Calculations on P substituting for Se (site 1 of 2) in KNaLi2Se2 [P4mm] (under +1% of biaxial strain in the (001) plane, 12.5% P) with GGA-PBE yield a lattice parameter a of 4.409 Å, a lattice constant c of 7.117 Å, a ⟨dNN⟩ (dopant site, 4-fold coordination) of 2.632 Å and a relative change in mean atomic volume of 0.106 %.